DFT results

Fm-3m Ir(100) on I-42d MgGeP2(001) | r2SCAN+rVV10 | shortest interfacial contact distance: 2.31 Å | interface dipole Δ: 0.892 eV